First-principles data

Within r²SCAN, TiTa3In2C2 (space group P3m1) is found to have an absorption cross section per particle volume (C_abs/V) for a small sphere immersed in water, 400 to 700 nm of 11 μm²/μm³ and an absorption cross section per particle volume (C_abs/V) for a small sphere immersed in water, 700 to 1350 nm of 5.4 μm²/μm³. PtCu2Zn4 (space group I4/mmm) was studied in r²SCAN, where its absorption cross section per particle volume (C_abs/V) for a small sphere immersed in water, 400 to 700 nm equals 21 μm²/μm³ and its absorption cross section per particle volume (C_abs/V) for a small sphere immersed in water, 700 to 1350 nm equals 4.3 μm²/μm³.